DFT results

[HSE06 ΔSCF on r²SCAN geometries] indium gallium oxide (amorphous, 3 In per 1 Ga), O atom (of those within 4 Å) whose 1s level changes most at an O vacancy (charge 0) (remark: not checked against measurements; a learned potential made the glass; some sites may ionize in a larger cell; some sites aren't minima in HSE06; some sites include a lasting rearrangement of the glass): mean O 1s binding energy of 14 sites minus that of all O atoms in the defect-free film = -0.24 eV, minimum ΔEB(O 1s) over 14 sites, referenced to the mean for O in the defect-free film = -1.61 eV, O 1s core-level binding energy shift relative to the O average in the defect-free film (maximum over 14 sites) = 0.22 eV, 1σ spread of the O 1s core-level binding-energy shift over 14 sites = 0.46 eV, O 1s core-level binding energy shift relative to the O average in the defect-free film, averaged over the 5 sites bonded to 2 In and 1 Ga = -0.22 eV, O 1s XPS binding-energy shift from the element's average in the defect-free film (mean over the 4 sites 3-fold coordinated by In) = -0.58 eV
[PBEsol ΔSCF on r²SCAN+rVV10 geometries] hydroxyl-terminated bixbyite In2O3(111) with 3.4 bridging OH groups per square nanometer, O atom (in CH3O3S; bonded to S, and to In of the surface; one of 3 alike) of the adsorbed product of the step OH* + MeSO3H → O3SMe* + H2O, coverage 0.56 per nm² (remark: not checked against measurements; the product may have lower forms): O 1s core-electron binding energy (CEBE) shift referenced to O attached to S in an isolated CH3SO3H molecule = -1.66 eV
[HSE06 ΔSCF on r²SCAN+rVV10 geometries] clean α-Al2O3(0001) slab, O atom (in CHO2; bonded to C, and to Al of the surface) of reacted HCOOH (split into CHO2 (on Al) and H (on O)), coverage 0.73 per nm² (remark: not checked against measurements; other products may be lower): chemical shift ΔEb of the oxygen 1s binding energy relative to oxygen bonded to carbon in HCOOH vapour = -1.65 eV
[HSE06 ΔSCF on r²SCAN geometries] amorphous In-Ga oxide (In:Ga = 1:1), O atom (neighbours In at 2.17 Å (which has 5 O), In at 2.18 Å (4 O), In at 2.25 Å (6 O), In at 2.51 Å (6 O); 2.57 Å from the defect) at an O vacancy holding one H (charge +1; as H on metal; the missing O was bonded to 3 In; nearest metals In at 2.0 Å, In at 2.1 Å, In at 2.5 Å, Ga at 3.2 Å and In at 3.5 Å) (remark: not checked against measurements; a learned potential made the glass; without the cell's charged background, about 0.2 eV higher per unit of positive charge): O 1s binding energy relative to the average for oxygen in the defect-free film = 0.07 eV
[PBEsol ΔSCF on HSE06 geometries] Al2SiO5 on GaN(0001), O atom (bonded to 1 Si at 1.66 Å and 1 Al at 1.71 Å with an angle of 145°; 1.2 Å into the amorphous Al2SiO5 from the interface at the N face (000-1) of GaN) in a stack (remark: atoms' shifts narrowly missed their lab check; one small model of the interface): O 1s CLS vs. mean BE inside a-Al2SiO5 = -0.80 eV, initial-state (IS) term of the O 1s core-level shift (CLS) with the mean line inside the amorphous Al2SiO5 taken as zero = -0.36 eV, O 1s binding-energy shift due to final-state effects (reference: average line inside the amorphous Al2SiO5 film) = -0.44 eV
[r²SCAN ΔSCF on HSE06 geometries] ZrO2/SiO2 gate stack on Si(001), O atom (bonded to 1 Si at 1.59 Å and 1 Zr at 2.01 Å with an angle of 160°; 0.1 Å into the amorphous ZrO2 from the SiO2/ZrO2 interface nearest the channel's lower face) in a stack (remark: atoms' shifts narrowly missed their lab check; one small model of the interface; includes this model's interface dipole): O 1s core-level shift relative to the mean binding energy inside the amorphous SiO2 on the channel's top face = -1.10 eV
[r²SCAN ΔSCF on r²SCAN+rVV10 geometries] amorphous Si3N4 slab terminated by NH2 (4.3 nm⁻²) and NH (4.3 nm⁻²), O atom (in C6MoO6; bonded to C, and to Si of the surface) of reacted Mo(CO)6 (turned into C6H2MoNO6 (with NH2 from the slab, on Si)), coverage 0.86 per nm² (remark: not checked against measurements; one small patch, and a learned potential made the glass; the surface is metastable, as it has a lower form; other products may be lower): core-level O 1s binding-energy shift (relative to O bonded to C in gaseous hexacarbonylmolybdenum) = -3.22 eV, initial-state part of the O 1s shift (relative to O bonded to C in gaseous hexacarbonylmolybdenum) = -2.39 eV, final-state (screening) part of the O 1s shift (relative to O bonded to C in gaseous hexacarbonylmolybdenum) = -0.83 eV
[HSE06 ΔSCF on r²SCAN geometries] amorphous Ga2O3, O atom (of a hydroxyl; neighbours Ga at 1.87 Å (which has 4 O), Ga at 1.89 Å (4 O); H at 0.975 Å; 0.98 Å from the defect) at an O vacancy holding two H (charge +2; as one H on metal and a hydroxyl; the missing O was bonded to 3 Ga; nearest metals Ga at 1.8 Å, Ga at 1.9 Å, Ga at 2.4 Å, Ga at 3.1 Å and Ga at 3.5 Å) (remark: a learned potential made the glass; without the cell's charged background, about 0.2 eV higher per unit of positive charge): O 1s binding energy relative to the average for oxygen in the defect-free film = 1.10 eV
[PBEsol ΔSCF on HSE06 geometries] amorphous InGaZnO4 capped with amorphous SiO2 (model no. 2), O atom (bonded to 2 Si at 1.67 to 1.72 Å and 1 In at 2.28 Å; 4.9 Å from the defect's centre; 1.8 Å into the amorphous SiO2 from the interface) at an O vacancy (charge +2; 0.4 Å into the amorphous SiO2 from the interface) in a stack (remark: atoms' shifts narrowly missed their lab check; one small model of the interface; includes a wider rearrangement of the stack; includes this model's interface dipole): O 1s chemical shift from the average binding energy in the bulk-like region of the amorphous InGaZnO4 in the absence of the defect = 2.84 eV, O 1s binding energy shift due to initial-state effects, relative to the line averaged over the interior of the amorphous InGaZnO4 before the defect is introduced = 1.67 eV, O 1s final-state shift, referenced to the mean peak position in the interior of the pristine amorphous InGaZnO4 = 1.17 eV
[r²SCAN ΔSCF] low-density a-InGaZnO4 model with ρ = 5.53 g·cm⁻³, O atom (neighbours Ga at 1.82 Å (which has 4 O), Ga at 1.89 Å (3 O), In at 2.06 Å (5 O); 3.01 Å from the defect) at an O vacancy (charge 0; the missing O was bonded to 2 In, 1 Ga and 1 Zn; nearest metals Ga at 1.4 Å, Zn at 1.6 Å, In at 2.5 Å, In at 2.9 Å and Ga at 3.1 Å) (remark: not checked against measurements; a learned potential made the glass): O 1s binding energy relative to the average for oxygen in the defect-free film = 0.54 eV
[LAK ΔSCF on r²SCAN geometries] amorphous In-Ga oxide (In:Ga = 2:1), O atom (neighbours Ga at 1.80 Å (which has 4 O), Ga at 1.81 Å (4 O); 1.99 Å from the defect) at an O vacancy (charge 0; the missing O was bonded to 2 In and 1 Ga; nearest metals In at 1.7 Å, In at 1.7 Å, Ga at 2.6 Å, Ga at 3.1 Å and Ga at 3.3 Å) (remark: not checked against measurements; a learned potential made the glass; it may ionize in a larger cell): O 1s binding energy relative to the average for oxygen in the defect-free film = -0.66 eV
[r²SCAN ΔSCF on r²SCAN+rVV10 geometries] clean Ir(111) surface, O atom (in MoO2; bonded to Mo) of the adsorbed product of the step MoO2Cl* → MoO2* + Cl* (earlier: MoO2Cl2 dissociates at its bond to Cl), coverage 0.98 per nm² (remark: not checked against measurements; the product may have lower forms): O 1s binding energy plus the adsorbate-free surface's work function minus the 1s binding energy of O bonded to Mo in gaseous MoO2Cl2 = -3.81 eV, O 1s initial-state shift vs. Mo-bound O in MoO2Cl2(g), adsorbate-free surface work function added = -1.01 eV, final-state component ΔE_final of the O 1s shift from O bonded to Mo in MoO2Cl2 gas, after addition of the work function of the surface without adsorbate = -2.80 eV
[HSE06 ΔSCF on r²SCAN geometries] indium zinc oxide (amorphous, 1 In per 2 Zn), O atom (neighbours Zn at 1.86 Å (which has 3 O), Zn at 1.90 Å (4 O), Zn at 1.94 Å (4 O); 3.28 Å from the defect) at an O vacancy (charge 0; the missing O was bonded to 1 In and 3 Zn; nearest metals In at 1.3 Å, Zn at 1.7 Å, Zn at 2.4 Å, Zn at 2.6 Å and Zn at 3.5 Å) (remark: not checked against measurements; a learned potential made the glass): O 1s binding energy relative to the average for oxygen in the defect-free film = -0.42 eV
[LAK ΔSCF on r²SCAN geometries] amorphous In-Ga-Zn-O (In:Ga:Zn = 2:1:1), O atom (neighbours Ga at 1.88 Å (which has 4 O), Ga at 2.02 Å (5 O), In at 2.15 Å (6 O), In at 2.40 Å (6 O); 2.6 Å from the defect) at an O vacancy (charge +2; the missing O was bonded to 2 Ga and 1 Zn; nearest metals Zn at 2.0 Å, Ga at 2.2 Å, Ga at 2.3 Å, Ga at 2.5 Å and Ga at 3.3 Å) (remark: not checked against measurements; a learned potential made the glass; without the cell's charged background, about 0.2 eV higher per unit of positive charge): O 1s binding energy relative to the average for oxygen in the defect-free film = 0.66 eV
[r²SCAN ΔSCF] amorphous In-Ga-Zn-O (In:Ga:Zn = 1:3:2), O atom (of a hydroxyl; neighbours Ga at 1.90 Å (which has 4 O), Ga at 1.96 Å (4 O); H at 0.995 Å; 0.99 Å from the defect) at an O vacancy holding two H (charge +2; as one H on metal and a hydroxyl; the missing O was bonded to 2 In and 1 Ga; nearest metals Ga at 1.9 Å, In at 2.1 Å, In at 2.2 Å, Ga at 3.2 Å and Ga at 3.2 Å) (remark: a learned potential made the glass; without the cell's charged background, about 0.2 eV higher per unit of positive charge): O 1s binding energy relative to the average for oxygen in the defect-free film = 1.47 eV
[LAK ΔSCF on r²SCAN geometries] amorphous ZrO2 between TiN(001) electrodes with 5.2 more O per nm², O atom (bonded to 2 Ti at 1.90 to 2.03 Å and 1 Zr at 2.11 Å; 1.8 Å into the amorphous ZrO2 from the electrode's outer plane) in a stack (remark: atoms' shifts narrowly missed their lab check; one small model of the interface; the shift's zero is unsure by a few tenths of an eV): O 1s binding energy shift relative to the average in amorphous ZrO2 at 3 to 5.5 Å from the metal = -0.47 eV